Calculated properties

At the r2SCAN ΔSCF on r2SCAN+rVV10 geometries level, a surface Hf atom (bonded to 6 O, and to N of the adsorbate; 0.8 Å below the adsorbate-free surface's top heavy atom) beside intact adsorbed SiMe2(NMe2)2 on clean monoclinic HfO2(-111) slab (coverage 0.76 per nm²) (remark: its lab check passed, but had no case like this; its calibration, in a metal, may not carry over; at best metastable, as a reacted form is lower; less sure for a transition metal in a compound) shows a Hf 4f7/2 core ionization energy (relative to the vacuum level of the surface with no adsorbate, calibrated using one experimental peak) of 21.44 eV.
According to PBEsol at r2SCAN's lattice, B on C's site next to interstitial F in 4H-SiC (P63mc) (4H polytype, charge 0, Cs symmetry, local vibrational mode: the 2nd highest of 2, in a phonon gap) (remark: its lab check passed, but had no case like this) has an ω_harm of 659 cm-1.
At the ωB97X-D3(BJ) level, gaseous PdH2 (name: palladium dihydride) (remark: a species has a lower, rearranged form) shows a harmonic vibrational frequency of mode 1 of 3 (ascending order) of 727 cm-1, a harmonic vibrational frequency of mode 2 of 3 (ascending order) of 1753 cm-1 and a harmonic vibrational frequency of mode 3 of 3 (ascending order) of 1883 cm-1.
According to r2SCAN, As_i migration in zinc-blende gallium monophosphide (F-43m) (path: the lowest for long-range travel, charge -1) (remark: a rival form or path lies close; not checked against measurements) has an energy barrier to migration with the cell volume changed hydrostatically by -1.5% of 1.052 eV, an energy barrier to migration with the cell volume changed hydrostatically by +1.5% of 1.063 eV, an activation energy for migration in the most favorable orientation, (001) biaxial strain of -2% of 1.110 eV, an activation energy for migration in the most favorable orientation, (001) biaxial strain of +2% of 1.110 eV, a minimum hopping barrier among orientations at ε = -1% under uniaxial stress σ ∥ [110] of 0.993 eV and a minimum hopping barrier among orientations at ε = +1% under uniaxial stress σ ∥ [110] of 1.072 eV.
According to rev-vdW-DF2, the loss of one H atom from adsorbed CHCHCO to the Co(0001) surface, leaving CCHCO* and H* has a breaking C-H bond distance at the TS of 1.69 Å, a TS imaginary mode frequency with a frozen slab (absolute value) of 734 cm-1, a net adsorbate charge at the transition state from Bader analysis of -1.08 e and a zero-point energy correction to the forward activation energy of -0.13 eV.
At the CCSD(T)//ωB97X-D3(BJ) level, electron-impact polar dissociation of Lu(OH) gas to OH⁻ + Lu⁺ (remark: not checked against measurements) shows a thermochemical reaction threshold ΔE(0 K) of 9.49 eV.
At the rev-vdW-DF2 level, an ordered monolayer of the carboxylic acid C12H24O2 (R-COOH → RCOO* + H*, R = undecyl, H* on a surface anion) on bare (0001) surface of α-Al2O3 (2.56 molecules per nm², 1 per cell) (remark: this kind of calculation missed its lab check; such changes were mostly too negative) shows a work function change upon coating (vacuum level shift, no band bending) of -0.44 eV.
According to r2SCAN, the nitrogen-on-oxygen substitutional defect in amorphous indium-gallium-zinc oxide (In:Ga:Zn molar ratio of 3:1:2) (charge +1, as N bonded to an O, with O bonded to In at 2.19 Å, In at 2.24 Å, In at 2.52 Å, and N bonded to Ga at 1.90 Å, Zn at 1.96 Å, In at 2.19 Å) (remark: a learned potential made the glass) has an O–N bond length of 1.509 Å, a highest harmonic wavenumber of the defect with the host atoms frozen of 800 cm-1, a Bader charge of that O of -0.89 e and a Bader charge of that N of -0.90 e.
At the ωB97M-V/C-PCM//B3LYP-D4 level, aqueous Si-Si bond oxidation by H2O2 with added HCl in the Si(SiH3)F2-SiH3 cluster used to model silicon (3 further explicit waters, etchant at 1 mol/L, its parts already together, multistep oxidation) (remark: this method missed its lab check) shows a Δ‡G at 25 °C (greatest increase from the reactants or any preceding local minimum) of 88.0 kJ mol⁻¹ and a log₁₀(k_TST/s⁻¹) per bond (25 °C, [preassociated etchant] = 1 M) of -2.6.
According to scalar-relativistic LDA, a neutral Mn atom interacting with a neutral Sr atom in vacuum (lowest electronic state found, spin-unrestricted) (remark: unlike r2SCAN's) has a N↑ − N↓ at 0.35 Å separation of 1.
According to r2SCAN, wurtzite AlN with Hf on 6.25% of the cation sites and compensating vacancies on 2.08% of the cation sites ((0001) film at 0% biaxial strain, one quasi-random Al44Hf3N48 cell) (remark: the same calculation in r2SCAN+rVV10 missed its lab check) has a squared thickness-mode coupling factor k_t² of 8.5 %.
According to optB88-vdW//rev-vdW-DF2, CH3CHCH2(ads) → CH3CHCH(ads) + H(ads) on Ni-terminated δ-Ni2Si(100) (axes b < a < c) (remark: not checked against measurements) has an energy of reaction with all species adsorbed separately of 0.54 eV.